## cubic NiAsSe in P213, (001) surface plane, 5.9 Å thin film
DFT-PBE results
γ_surf: 0.49 J/m^2

## hexagonal tantalum niobium carbide (TaNbC2) in P-6m2, (11-20) surface plane, 6.0 Å thin film
DFT (r2SCAN) results
remark: doubtful: it includes the strain energy of another functional's geometry
γ_surf: 2.69 J/m^2

## monoclinic InGaO3 in C2/m, (100) surface, 12.7 Å film
PET-OMat-S (machine-learned potential) results
γ_surf: 0.39 J/m^2

## orthorhombic Ti2CN in Pmmn, (100) surface plane, 4.5 Å thin film
optB88-vdW results
remark: doubtful: it includes the strain energy of another functional's geometry
γ_surf: 3.62 J/m^2

## zinc-blende InP in F-43m, (110) surface, 12.6 Å film
PBE+D3(BJ) results
remark: doubtful: it includes the strain energy of another functional's geometry
γ_surf: 0.80 J/m^2
observed: surface energy 0.86 J/m² (single crystal, (110) face, indentation bend fracture)

## monoclinic aluminum indium arsenide (Al5InAs6) in Cm, (010) surface plane, 12.2 Å thin film
PET-OMAD-S (machine-learned potential) results
γ_surf: 0.76 J/m^2

## FeB-type HfSi, (010) surface plane, 5.6 Å thin film
rev-vdW-DF2 results
remark: doubtful: it includes the strain energy of another functional's geometry
γ_surf: 2.12 J/m^2

## rhombohedral Zr2CN in R-3m, (11-20) surface plane, 8.2 Å thin film
PET-OMat-S (machine-learned potential) results
γ_surf: 2.73 J/m^2

## orthorhombic titanium molybdenum ruthenium nitride (TiMo2RuN2) in Imm2, (100) surface plane, 4.2 Å thin film
r2SCAN+rVV10 results
remark: doubtful: it includes the strain energy of another functional's geometry
γ_surf: 2.13 J/m^2

## orthorhombic Ni-Cu compound NiCu2 in Immm, (010) surface plane, 10.6 Å thin film
DFT (r2SCAN) results
γ_surf: 2.09 J/m^2

## monoclinic platinum nickel germanide (PtNiGe2) in P21/c, (010) surface plane, 5.9 Å thin film
DFT-PBEsol results
γ_surf: 1.17 J/m^2

## rhombohedral yttrium indium phosphide (YInP2) in R-3m, (11-20) surface plane, 4.0 Å thin film
PET-OMat-S (machine-learned potential) results
γ_surf: 0.60 J/m^2

## white tin (Sn), (100) surface plane, 11.9 Å thin film
PET-OMat-S (machine-learned potential) results
γ_surf: 0.37 J/m^2
observed: Sn (I41/amd): mean surface energy 0.685 J/m² (solid-vapour, at the melting point)

## cubic niobium iron antimonide (NbFeSb) in F-43m, (110) surface plane, 12.6 Å thin film
DFT-PBE results
remark: doubtful
γ_surf: 1.93 J/m^2

## tetragonal yttrium scandium nitride (YScN2) in P4/mmm, (110) surface plane, 21.3 Å thin film
DFT-PBEsol results
remark: doubtful: it includes the strain energy of another functional's geometry
γ_surf: 1.07 J/m^2

## orthorhombic titanium niobium oxide (TiNbO4) in Cmmm, (010) surface plane, 10.1 Å thin film
PBE+U results
remark: doubtful: it includes the strain energy of another functional's geometry
γ_surf: 0.68 J/m^2

## orthorhombic TaNbAsP in Imm2, (010) surface plane, 5.1 Å thin film
DFT-PBEsol results
γ_surf: 2.84 J/m^2

## rhombohedral lithium magnesium mercury germanide (Li4MgHg2Ge) in R3m, (11-20) surface plane, 6.8 Å thin film
DFT-PBEsol results
γ_surf: 0.74 J/m^2

## tetragonal gallium aluminum phosphide (GaAlP2) in P-4m2, (100) surface plane, 13.6 Å thin film
SevenNet-0 (machine-learned potential) results
γ_surf: 0.77 J/m^2

## orthorhombic mercury zinc telluride (Hg2ZnTe3) in Imm2, (010) surface plane, 13.8 Å thin film
DFT-PBE results
γ_surf: 0.11 J/m^2

## cubic Rb-Au compound RbAu in Pm-3m, (110) surface plane, 17.8 Å thin film
PW91 results
remark: doubtful: it includes the strain energy of another functional's geometry
γ_surf: 0.15 J/m^2

## ε-FeSi in P213, (001) surface, 6.6 Å film
MACE-MPA-0 (machine-learned potential) results
γ_surf: 2.13 J/m^2

## orthorhombic Ni-Cu compound NiCu5 in Cmmm, (010) surface plane, 10.6 Å thin film
MACE-MPA-0 (machine-learned potential) results
γ_surf: 1.41 J/m^2

## tetragonal indium lead telluride (InPb4Te5) in I4/mmm, (100) surface plane, 4.5 Å thin film
PET-MAD-S 1.6 (machine-learned potential) results
γ_surf: 0.22 J/m^2

## rocksalt SnTe in Fm-3m, (001) surface plane, 6.3 Å thin film
rSCAN results
remark: doubtful: it includes the strain energy of another functional's geometry
γ_surf: 0.14 J/m^2

## rhombohedral Sb in R-3m, (11-20) surface plane, 19.5 Å thin film
WC results
remark: doubtful: it includes the strain energy of another functional's geometry
γ_surf: 0.49 J/m^2

## δ-Al3Ni2, (0001) surface plane, 4.9 Å thin film
PBE+D2 results
remark: doubtful: it includes the strain energy of another functional's geometry
γ_surf: 2.01 J/m^2

## InScO3 in C2/m, (100) surface, 11.5 Å film
DFT (LDA) results
remark: doubtful: it includes the strain energy of another functional's geometry
γ_surf: 1.33 J/m^2

## tetragonal Zr-Ag compound Zr2Ag in I4/mmm, (001) surface plane, 12.1 Å thin film
EAM (force field) results
γ_surf: 1.96 J/m^2

## trigonal magnesium cadmium telluride (MgCdTe2) in P3m1, (11-20) surface plane, 9.1 Å thin film
PET-OMat-S+D3(BJ) (machine-learned potential) results
γ_surf: 0.38 J/m^2

## orthorhombic tungsten molybdenum nitride (WMoN2) in Imm2, (100) surface plane, 8.6 Å thin film
DFT (r2SCAN) results
remark: doubtful: it includes the strain energy of another functional's geometry
γ_surf: 1.97 J/m^2

## Mg3RuC4 in Immm, (100) surface, 8.5 Å film
r2SCAN+D3(BJ) results
γ_surf: 1.61 J/m^2